gas-phase reaction Rh(allyl)(chd) + NH3 → Rh(NH2)(chd) + propene, chd: 1,3-cyclohexadiene
functional: transition-state theory on ωB97M(2)//PBE0-D3(BJ)
remark: not checked against measurements; the saddle lies below the separated products; the barrier from the reactants' complex may be much higher
log10 of the rate per molecule in s⁻¹ under 100 Pa of the co-reactant (200 °C): -7.1
log10 of the rate per molecule in s⁻¹ under 100 Pa of the co-reactant (300 °C): -5.4
log10 of the rate per molecule in s⁻¹ under 100 Pa of the co-reactant (400 °C): -4.2

a-InGaZnO$_4$, Ga atom (neighbours O at 1.88, 1.90 and 1.90 Å; H at 1.53 Å; nearest metal Ga at 3.20 Å; 1.53 Å from the defect) at an O vacancy holding one H (charge -1; as H on metal; the missing O was bonded to 1 In, 1 Ga and 1 Zn; nearest metals In at 1.9 Å, Ga at 2.1 Å, Zn at 2.1 Å, Ga at 2.8 Å and Ga at 3.2 Å)
functional: r2SCAN meta-GGA
remark: not checked against measurements; a learned potential made the glass; it may ionize in a larger cell; metals trap two of the electrons, and in HSE06 such forms are almost never as stable as charge +1; without the cell's charged background, about 0.2 eV higher per unit of positive charge; with the core hole its sign may differ
initial-state Ga 1s binding-energy shift (relative to its element's mean in the defect-free film): 0.36 eV
initial-state Ga 1s binding-energy shift (relative to the same atom without the defect): -0.07 eV

Cl-Si(100) surface (2×1, 1 Cl on each dimer atom), etch step Cl2(g) → Cl (on the site's neighbour Si) + Cl (on the site's own Si), with the surface's Si-Si parted (the first reaction of Cl2 near the Si-O back bond of (*O)(*Si)(*SiCl)SiCl; O inserted in one of its back bonds), 1.18 nm² cell
functional: HSE06-D3(BJ)//r2SCAN+rVV10 with a ωB97M-V cluster correction
remark: not checked against measurements
adsorption energy before reaction (negative if bound): -0.18 eV
reaction energy (from the separated reactants to the product): -2.47 eV

magnesia, substitutional As impurity at the O site
functional: r2SCAN with HSE06 band edges
remark: an unsure finite-size correction; a charge may not be stable; the host's gap may be too narrow; this method missed its lab check
transition level above valence band (+3/+2): 1.69 eV
transition level below conduction band (+3/+2): 4.85 eV